compound	space group	system	method	remark	result
zinc-blende InP	No. 216	pair made of P-site O and P-site O, charge +2, C2v symmetry, local vibrational mode: the 4th highest of 6, shared by the defect's O and O	DFT-r2SCAN	the structure may be metastable in r2SCAN	fraction of the mode's kinetic energy on one of the two O atoms of the defect 0.47; fraction of the mode's kinetic energy on the other of the two defect O atoms 0.44; angle between ⟨110⟩ and the displacement of one of the two O atoms in the defect 2 deg
wurtzite ZnO	No. 186	pair made of O-site N and O-site S, charge -1, C1 symmetry, local vibrational mode: the 3rd highest of 4	DFT-r2SCAN	-	kinetic energy distribution (KED) fraction for the N atom in the defect 0.81; mode KE fraction on one Zn (1.91 Å from defect N) 0.04; mode KE fraction on one Zn (1.90 Å from defect N) 0.02; polar angle θ of the displacement relative to c (defect N) 23 deg
zircon-type HfSiO4	-	pair made of Si-site P and Hf-site Y, charge 0, C2v symmetry, local vibrational mode: the only one	DFT-r2SCAN	may lie within the host's longitudinal optical band	kinetic energy distribution (KED) fraction for the P atom in the defect 0.26; fraction of the mode's kinetic energy on an O atom 1.53 Å from the defect's P (larger fraction of 2 such atoms) 0.12; KE(O)/KE(mode) for O at 1.53 Å from defect P (lower ratio of 2 such atoms) 0.12; fraction of the mode's kinetic energy on an O atom 1.55 Å from the defect's P (larger fraction of 2 such atoms) 0.07; KE(O)/KE(mode) for O at 1.55 Å from defect P (lower ratio of 2 such atoms) 0.07; polar angle θ of the displacement relative to c (defect P) 0 deg
wurtzite GaN	-	pair made of Ga-site Ca and the F interstitial, charge -2, Cs symmetry, local vibrational mode: the 7th highest of 8 found about its light atoms, in a phonon gap	DFT-r2SCAN	further local modes may be missing	kinetic energy distribution (KED) fraction for the F atom in the defect 0.71; fraction of the mode's kinetic energy on an N atom 2.33 Å from the defect's F (larger fraction of 2 such atoms) 0.04; KE(N)/KE(mode) for N at 2.33 Å from defect F (lower ratio of 2 such atoms) 0.04; fractional contribution of a nearby nitrogen atom to the kinetic energy of the mode (greater of 2 such contributions) 0.02; fraction of the mode's kinetic energy on a nearby N atom (smaller contribution of 2 such atoms) 0.02; polar angle θ of the displacement relative to c (defect F) 90 deg